First-principles data

Formula  Space group  Functional  Remark  Energy of mixing from Co3Ni5 and Fe3Ni5 in the Cmmm structure [meV/atom]
Fe2CoNi5  Cmmm  LDA  doubtful: it includes the strain energy of another functional's geometry  -36.75
FeCo2Ni5  Cmmm  LDA  doubtful: it includes the strain energy of another functional's geometry  5.122